Within r²SCAN + T-matrix and Boltzmann transport, Ga-site Ni (Ni_Ga) in monoclinic Ga2O3 (octahedral Ga site, +1 charge state, free-carrier scattering neglected, defect concentration 1×10²⁰ cm⁻³) (remark: this method missed its lab check on dopants that give free carriers; the change in the bonds probably reaches beyond the atoms calculated; the longest shear waves are probably too slow) is found to have a mean rate of pure mass-difference scattering of phonons by defects at 1 THz of 0.0020 ns⁻¹.
Within r²SCAN + T-matrix and Boltzmann transport, Ga-site Pt (Pt_Ga) in As1 Ga1 (+1 charge state, 1 × 10²⁰ defects per cm³, excluding phonon scattering by free carriers) (remark: this method missed its lab check on dopants that give free carriers; rough, as its electronic state depends on the k-points; rough, as its distortion may be an artifact of one k-point; sensitive to a small gap between the defect's levels) is found to have a mean rate of pure mass-difference scattering of phonons by defects at 0.5 THz of 0.039 ns⁻¹, a mean rate of pure mass-difference scattering of phonons by defects at 1 THz of 1.1 ns⁻¹, a mean rate of pure mass-difference scattering of phonons by defects at 1.5 THz of 23 ns⁻¹, a mean rate of pure mass-difference scattering of phonons by defects at 2 THz of 62 ns⁻¹, a mean rate of pure mass-difference scattering of phonons by defects at 3 THz of 24 ns⁻¹ and a mean rate of pure mass-difference scattering of phonons by defects at 4 THz of 9.0 ns⁻¹.
C-site Ca (Ca_C) in 3C-SiC (1E20 defects/cm3 of charge +2, Ca relaxes away from the ideal site, phonon scattering by carriers not included) was studied in r²SCAN + T-matrix and Boltzmann transport (remark: this method missed its lab check on dopants that give free carriers), where its mean rate of pure mass-difference scattering of phonons by defects at 2 THz equals 0.069 ns⁻¹, its mean rate of pure mass-difference scattering of phonons by defects at 3 THz equals 0.40 ns⁻¹, its mean rate of pure mass-difference scattering of phonons by defects at 4 THz equals 1.5 ns⁻¹, its mean rate of pure mass-difference scattering of phonons by defects at 6 THz equals 14 ns⁻¹, its mean rate of pure mass-difference scattering of phonons by defects at 8 THz equals 66 ns⁻¹ and its mean rate of pure mass-difference scattering of phonons by defects at 12 THz equals 28 ns⁻¹.
Substitutional Te (Te_Si) in Si (neutral defects at 1e20 cm⁻³) was studied in PBEsol (partly with r²SCAN force constants) + T-matrix and Boltzmann transport (remark: the same calculation in r2SCAN missed its lab check; rough, as its electronic state depends on the k-points; sensitive to a small gap between the defect's levels), where its mean rate of pure mass-difference scattering of phonons by defects at 1 THz equals 0.51 ns⁻¹, its mean rate of pure mass-difference scattering of phonons by defects at 1.5 THz equals 4.0 ns⁻¹, its mean rate of pure mass-difference scattering of phonons by defects at 2 THz equals 30 ns⁻¹, its mean rate of pure mass-difference scattering of phonons by defects at 3 THz equals 140 ns⁻¹, its mean rate of pure mass-difference scattering of phonons by defects at 4 THz equals 53 ns⁻¹ and its mean rate of pure mass-difference scattering of phonons by defects at 6 THz equals 52 ns⁻¹.